DFT results

The (10-12) surface plane of Sr2CaO3 in P-3m1 (Sr2CaO3-terminated, with Sr2CaO3 beneath) was studied in r²SCAN, where its energy of filled surface states above the top of the valence band equals 0.22 eV, its onset of empty surface states below the bulk CB edge equals 0.54 eV and its mean in-plane tensile surface stress equals 1.8 N/m.
The (11-20) surface of Sr6CaSn(BO3)6 in R-3 (ending in O over half a plane of Sr and Sr) was studied in r²SCAN, where its energy of filled surface states above the top of the valence band equals 0.44 eV and its mean in-plane tensile surface stress equals 0.3 N/m.
Within r2SCAN+rVV10, the (331) surface of vacancy-ordered double perovskite Cs2TeCl6 in Fm-3m (ending in 2 Cl (out of CsCl3) over CsCl (out of CsCl3) and Te) is found to have an energy of filled surface states above the top of the valence band of 0.11 eV and a mean in-plane tensile surface stress of 0.0 N/m.
The (010) surface plane of AgHfF5 in Immm (F-terminated, with AgHfF3 beneath) was studied in r²SCAN, where its energy of filled surface states above the top of the valence band equals 0.12 eV, its onset of empty surface states below the bulk CB edge equals 0.23 eV and its mean in-plane tensile surface stress equals 0.4 N/m.
Within r2SCAN+rVV10, the (10-11) surface of Cs6K3AlSb4 in P63/mmc (ending in half a plane of K over half a plane of Sb, half a plane of K and Cs) is found to have an energy of filled surface states above the top of the valence band of 0.25 eV, an onset of empty surface states below the bulk CB edge of 0.44 eV and a mean in-plane tensile surface stress of 0.1 N/m.
The (010) surface plane of gamma-lithium iodate (O-terminated, with O beneath) was studied in r²SCAN, where its energy of filled surface states above the top of the valence band equals 0.24 eV and its mean in-plane tensile surface stress equals 0.4 N/m.
Within r²SCAN, the (100) surface plane of strontium nitrate (Sr(NO3)2) in Pa-3 (terminated by 2 O, with N, O, Sr, O, N and O beneath) is found to have an energy of filled surface states above the top of the valence band of 0.69 eV and a mean in-plane tensile surface stress of 0.5 N/m.
The (011) surface plane of lead(II) sulfide (PbS) in Pnma (S-terminated, with Pb beneath) was studied in r2SCAN+rVV10, where its energy of filled surface states above the top of the valence band equals 0.31 eV and its mean in-plane tensile surface stress equals 0.1 N/m.